Calculated properties

## Cs2AgBiF6 (cesium silver bismuth fluoride) (space group #225)
DFT-r2SCAN results
bulk over shear modulus: 3.47
longitudinal sound speed: 3.26 km/s
transverse sound speed: 1.49 km/s
mean sound speed: 1.68 km/s
Debye temperature: 182 K
minimum lattice thermal conductivity: 0.46 W/(m K)

## Sc2Mg3Ag4 intermetallic (space group #164)
DFT-r2SCAN results
remark: metallic, and in good metals electrons carry most of the heat
bulk over shear modulus: 2.87
longitudinal sound speed: 4.32 km/s
transverse sound speed: 2.11 km/s
mean sound speed: 2.37 km/s
Debye temperature: 263 K
minimum lattice thermal conductivity: 0.66 W/(m K)

## HfTi4Te10 (hafnium titanium telluride) (space group #164)
r²SCAN+rVV10 results
remark: metallic, and in good metals electrons carry most of the heat
bulk over shear modulus: 1.47
longitudinal sound speed: 2.98 km/s
transverse sound speed: 1.78 km/s
mean sound speed: 1.97 km/s
Debye temperature: 193 K
minimum lattice thermal conductivity: 0.40 W/(m K)

## PdCu2Au2Zn2 (space group C2/m)
DFT-r2SCAN results
remark: metallic, and in good metals electrons carry most of the heat
bulk over shear modulus: 4.65
longitudinal sound speed: 3.89 km/s
transverse sound speed: 1.59 km/s
mean sound speed: 1.80 km/s
Debye temperature: 220 K
minimum lattice thermal conductivity: 0.67 W/(m K)

## Ca4Au3Sn intermetallic (space group #166)
DFT-r2SCAN results
remark: metallic, and in good metals electrons carry most of the heat
bulk over shear modulus: 1.96
longitudinal sound speed: 3.40 km/s
transverse sound speed: 1.87 km/s
mean sound speed: 2.09 km/s
Debye temperature: 214 K
minimum lattice thermal conductivity: 0.47 W/(m K)

## Sc6Mg5Sn (space group Cmmm)
DFT-r2SCAN results
remark: metallic, and in good metals electrons carry most of the heat
bulk over shear modulus: 1.79
longitudinal sound speed: 5.64 km/s
transverse sound speed: 3.19 km/s
mean sound speed: 3.55 km/s
Debye temperature: 372 K
minimum lattice thermal conductivity: 0.83 W/(m K)

## TiNb7 intermetallic (space group #139)
DFT-r2SCAN results
remark: metallic, and in good metals electrons carry most of the heat
bulk over shear modulus: 8.51
longitudinal sound speed: 4.85 km/s
transverse sound speed: 1.55 km/s
mean sound speed: 1.76 km/s
Debye temperature: 200 K
minimum lattice thermal conductivity: 0.65 W/(m K)

## Y4CS3 (space group #65)
DFT-r2SCAN results
remark: metallic, and in good metals electrons carry most of the heat
bulk over shear modulus: 1.46
longitudinal sound speed: 6.38 km/s
transverse sound speed: 3.82 km/s
mean sound speed: 4.23 km/s
Debye temperature: 463 K
minimum lattice thermal conductivity: 1.1 W/(m K)